DFT results

DFT (LDA) predicts that a (100)-oriented surface of ThCr2Si2-type Co2ScSi2 (7.5 Å film) (remark: doubtful: it includes the strain energy of another functional's geometry) has a surface energy of 2.65 J/m2.
optB88-vdW gives a neutral S vacancy (V_S) (site 2 of 3) in ordered MoS1.5Se0.5 (P3m1) (24-atom cell, from the pure elements) (remark: doubtful: it includes the strain energy of another functional's geometry) a defect formation energy of 3.11 eV.